According to r2SCAN meta-GGA, neutral antisite cobalt on the rhodium sublattice (next to 2 Co and 10 Rh) in Rh7Co intermetallic (space group #225) (32-atom host supercell) (remark: not the ground state; doubtful) has a net spin moment of the cell of 17.93 μB.
At the DFT (PBEsol) level, SnPb3S3Se(11-20) surface (space group #160) (4.2-Å-thick slab) shows an ionization potential of 4.73 eV.
According to HSE06 hybrid DFT, cobalt substituting for tantalum in zinc tantalum oxide Zn3Ta2O8 (space group #15) (sublattice concentration 1/4) has a substitution energy of 9.60 eV.
According to GAM, Zn3Mg2SSe4(100) surface (space group #44) (8.0-Å-thick slab) has an electron affinity of 3.54 eV.
According to r2SCAN meta-GGA, the (11-20) surface of hafnium vanadium aluminum carbide Hf3VAl2C2 (space group #156) (6.3-Å-thick slab) has a calculated band gap of 0.00 eV.
According to HSE06 hybrid DFT, a neutral missing niobium atom in Nb4NiGa intermetallic (space group #124) (pure-element reservoirs, 24-atom supercell) (remark: doubtful: it includes the strain energy of another functional's geometry) has a formation energy of 3.77 eV.
According to optB88-vdW, a neutral missing antimony atom in scandium tungsten antimonide Sc6WSb2 (space group #157) (pure-element reservoirs, 27-atom supercell) (remark: doubtful: it includes the strain energy of another functional's geometry) has a formation energy of 3.76 eV.
At the MACE-MPA-0 (machine-learned potential) level, cadmium substituting for gallium (site 3 of 4) in Mg2ZnGa9 intermetallic (space group #123) (sublattice concentration 1/18) shows a substitution energy of 0.15 eV.
At the DFT (PBEsol) level, a film, in (110) orientation, of AuAg4 intermetallic (approximately 9 Å thick, {210} in cubic notation, with copper replacing the outermost silver) (remark: doubtful) shows a work function of 4.50 eV.
According to DFT (PBEsol), SrH2PbO2Br2 (space group #8) has a bulk modulus of 30 GPa.
According to r2SCAN meta-GGA, the (110) surface of MoGeO4 (space group I41md) (6.8 Å film) has a magnetic moment of 0.00 μB/atom.
According to r2SCAN meta-GGA, the strontium yttrium lutetium fluoride SrYLuF8 (space group #5) has an onset of strong absorption (10 per μm) of 8.676 eV, a reflectance at 589 nm of 4.855 %, a refractive index at 589 nm of 1.565, an extinction coefficient at 589 nm of 0.000, a refractive index at 193 nm of 1.694 and an extinction coefficient at 193 nm of 0.000.
At the HSE06 hybrid DFT level, the sodium radium iridium hydride NaRaIrH6 (space group #216) shows a calculated widest gap near the Fermi level of 4.524 eV and a calculated gap between filled and empty levels of 4.524 eV.
According to PET-OMAD-S (machine-learned potential), the (110) surface of Rh5Pt3 (space group P4/mmm) (9.6 Å film) has a surface energy of 2.45 J/m2.
At the CAM-B3LYP level, the radium iron tantalum oxide Ra2FeTaO6 (space group #225) (remark: not the ground state) shows a calculated widest gap near the Fermi level of 5.817 eV, a calculated gap between filled and empty levels of 5.817 eV and a largest spin moment on one atom of 4.240 μB.
According to DFT-LDA, the (001) surface of Y3Ge2Si2 (space group C2/m) (6.7 Å film) has a work function of 3.06 eV.